With r2SCAN+rVV10, we obtain for Bi2Te3 (0001)/InSe (0001) (P6_3/mmc) a work per unit area to separate the interface into two free surfaces of 0.203 J m-2, a shortest distance across the interface of 3.61 Å and an interface dipole of -0.0138 eV.

Calculations on Ra (110)/Cu (111), fit 4 with r2SCAN+rVV10 yield a work per unit area to separate the interface into two free surfaces of 1.70 J m-2, a shortest distance across the interface of 2.94 Å and a work function difference (Ra minus Cu) of -2.58 eV.

With r2SCAN+rVV10, we obtain for Ru5Si3 (010)/Sr4P2O (110) (remark: this method failed a lab check: work of separation) a work per unit area to separate the interface into two free surfaces of 1.68 J m-2.

Calculations on a film of orthorhombic BaTiO3 (100) on BiOF (001) with r2SCAN+rVV10 with HSE06 band edges yield a valence band offset Ev(BaTiO3) − Ev(BiOF) of 0.871 eV and a conduction band offset Ec(BaTiO3) − Ec(BiOF) of 0.183 eV.

Calculations on Re (10-10)/InGaSb2 (100) [zincblende (110)] with r2SCAN+rVV10 with HSE06 band edges (remark: this method failed a lab check: a barrier's change between two metals on one substrate) yield an electron barrier height of -0.100 eV and a hole barrier height of 0.213 eV.

With a dielectric-dependent hybrid with spin–orbit coupling, we obtain for the junction between La0.5Bi0.5ScO3 and Ba0.5Sr0.5Hf0.25Sn0.75O3, coherently strained to (001)-oriented Ba0.5Sr0.5Hf0.25Sn0.75O3 a valence band offset Ev(La0.5Bi0.5ScO3) − Ev(Ba0.5Sr0.5Hf0.25Sn0.75O3) of 1.47 eV, a calculated band gap of La0.5Bi0.5ScO3 of 3.86 eV and a calculated band gap of Ba0.5Sr0.5Hf0.25Sn0.75O3 of 4.96 eV.

Calculations on the junction between β-Al1.5Ga0.5O3 and β-Al0.25Ga1.75O3, coherently strained to (010)-oriented β-Al0.5Ga1.5O3 with a dielectric-dependent hybrid with spin–orbit coupling (remark: this method failed a lab check: barrier for holes) yield a valence band offset Ev(β-Al1.5Ga0.5O3) − Ev(β-Al0.25Ga1.75O3) of -0.166 eV.

Calculations on InNbO4 (010)/Bi2Se3 (0001) with r2SCAN+rVV10 yield a work per unit area to separate the interface into two free surfaces of 0.350 J m-2, a shortest distance across the interface of 2.99 Å and an interface dipole of 0.247 eV.

With r2SCAN+rVV10, we obtain for PbTe (110)/CuGaSe2 (110) a work per unit area to separate the interface into two free surfaces of 0.447 J m-2, a shortest distance across the interface of 2.68 Å and an interface dipole of -0.897 eV.

Calculations on Nb5Te4 (No. 87) with DFT-r2SCAN yield a crystallographic density Dx of 8.11 g cm⁻³, an E_hull (compound itself excluded from the hull) of 17 meV/atom, an E_coh of 5.03 eV per atom and a density of states at the Fermi level of 0.57 per eV per atom.

Calculations on V (110)/tetragonal ZrO2 (100), fit 2 with r2SCAN+rVV10 yield a shortest distance across the interface of 2.03 Å and an interface dipole of 2.68 eV.

Calculations on Zn on amorphous ZrO2 with r2SCAN with HSE06 band edges (remark: a learned potential made the glass; doubtful) yield a hole barrier height of 3.90 eV.

With r2SCAN+rVV10 with HSE06 band edges, we obtain for a film of ZrGeO4 (001) on BaTe (100) a valence band offset Ev(ZrGeO4) − Ev(BaTe) of -3.39 eV and a conduction band offset Ec(ZrGeO4) − Ec(BaTe) of 0.392 eV.

Calculations on I-42d MgGeP2(100) on Pn-3m Cu2O(111) with r2SCAN+rVV10 with HSE06 band edges yield a valence band offset Ev(MgGeP2) − Ev(Cu2O) of 0.113 eV and a conduction band offset Ec(MgGeP2) − Ec(Cu2O) of 0.246 eV.

With PBEsol against the same mixture relaxed again, we obtain for LiNb2O5 (No. 63) (compare: mixture) a PBEsol energy relative to the mixture of competing phases of 44 meV/atom.

With r2SCAN+rVV10, we obtain for MoSe2 (0001)/Ge (100) a work per unit area to separate the interface into two free surfaces of 0.472 J m-2, a shortest distance across the interface of 2.76 Å and an interface dipole of 0.0653 eV.